Compound; Space group; System; Functional; Result
trigonal In2AlAs2Sb; P3m1; -; PBE+D3(BJ); theoretical HOMO-LUMO gap 0.000 eV
tetragonal V3B2; P4/mbm; (100) facet, 5.7 Å thick film; DFT (LDA); work function φ 4.4 eV